Computed values

GePS3 in #7, on the lattice of SnPS3 by r2SCAN+rVV10 -> mean electron mass 0.79 m_e
ZnCo2S4 in Fd-3m, +1.2% biaxial strain in the (110) plane by PBEsol (remark: doubtful) -> mean electron mass 0.60 m_e
BaBiHfNaO6 in #216, -0.75% uniaxial strain along [110] by r2SCAN (remark: doubtful) -> mean electron mass 0.36 m_e
GeO8Si2Sn in #47 by LDA -> mean electron mass 0.32 m_e